2H-AlN, Ca incorporated on the Al sublattice adjacent to Zr incorporated on the Al sublattice, charge +1, spin 1/2, about C1 symmetry, nucleus: N with 3 Al at 1.90 to 1.94 Å and 1 Ca at 2.19 Å, with the most spin by HSE06 => ¹⁴N HFC principal value Aii (lowest in magnitude) -11.0 MHz, ¹⁴N principal hyperfine coupling constant (middle by magnitude) -11.1 MHz, largest-magnitude principal value of the ¹⁴N hyperfine tensor 96.1 MHz, core-polarization correction to the ¹⁴N Fermi-contact hyperfine coupling -35.5 MHz